{"compound": "gas-phase dissociation GaH(NMe2) → GaH + NMe2", "method": "PBE0-D3(BJ)//ωB97X-D3(BJ)", "remark": "not checked against measurements", "energy required to break the bond at T = 0 K [eV]": 1.63}
{"compound": "surface reaction between CoCl2* and BH2* giving CoCl* and BH2Cl* on cobalt (0001)", "method": "r2SCAN+rVV10//rev-vdW-DF2", "remark": "the same calculation in rev-vdW-DF2 missed its lab check; the saddle is only one stage's, and another may be higher; DFT didn't follow the whole path", "E_a relative to separately adsorbed reactants [eV]": 0.34}